DFT results

1. Mg<sub>6</sub>LaTi (P4/mmm, #123): LDA+SOC (remark: not the ground state) calculated bandgap energy 0.00 eV
2. TiCo<sub>2</sub>Ge (I4/mmm, #139): PBEsol atomic volume 12.0 Å3/atom
3. Ba<sub>2</sub>ZnAl<sub>7</sub> (P-4m2, #115): HSE03 (remark: doubtful) DOS near E<sub>F</sub> (about ±0.2 eV) 0.262 states/eV per atom
4. Hf<sub>2</sub>V<sub>2</sub>CN<sub>2</sub> (Imm2, #44): PBEsol atomic volume 11.5 Å3/atom
5. TaMo2AlB8 (P6/mmm): PBEsol+DMFT largest long-lived d-shell local moment in the paramagnetic state 0.125 Bohr magnetons, maximum equal-time d-shell moment 1.737 Bohr magnetons, quasiparticle mass renormalization 1.080
6. Sr<sub>2</sub>Co<sub>2</sub>GaGe (P4mm, #99), on the lattice of Sr2Ir2GaGe: PBEsol+SOC DOS near E<sub>F</sub> (about ±0.2 eV) 0.778 states/eV per atom, largest local magnetic moment (spin contribution) 0.382 Bohr magnetons, magnitude of the largest atomic orbital magnetic moment 0.014 Bohr magnetons
7. Al<sub>2</sub>SiS (I-42d, #122): r²SCAN length of lattice vector a 5.539 Å, unit-cell edge length c 11.25 Å, theoretical density 2.196 g/cm^3, mean nearest-neighbour (NN) spacing 2.406 Å, shortest S–neighbor distance in the first coordination shell 2.420 Å, distance from S to its farthest first-shell neighbor 2.420 Å
8. Na<sub>2</sub>CdZn<sub>3</sub>AlGaTe<sub>8</sub> (P1, #1): optPBE-vdW m<sub>h</sub>* (harmonic average over directions) 0.326 mₑ
9. chalcopyrite ZnSnP2 (I-42d): r²SCAN calculated E<sub>g</sub> (direct) 1.268 eV; vs experiment: band gap 1.66 eV (chalcopyrite, at Γ)
10. TlZnF<sub>3</sub> (Pm-3m, #221): PET-MAD-S 1.6 (machine-learned potential) (remark: without LO-TO splitting) maximum zone-center phonon frequency (no LO-TO splitting) 361 1/cm
11. L12 ZrPt3 (Pm-3m), +1.5% biaxial strain in the (001) plane, other dimensions held: PBEsol minimum optical phonon frequency ω<sub>min</sub> at the Γ point (imaginary modes negative) 105.1 1/cm
12. RuAgO<sub>4</sub> (I-4, #82): optB86b-vdW net spin moment 0.09 μB/atom